Simulation summary

Compound & Symmetry & Case & Method & Theoretical largest gap near E$_F$ [eV] & Theoretical HOMO-LUMO energy gap ΔE$_{HL}$ [eV] \\
\hline
Pb3S2Se & Cm & Cl substituting for Se (site 2 of 2), 1 in 6 & HSE06 hybrid DFT & 0.901 & 0.000 \\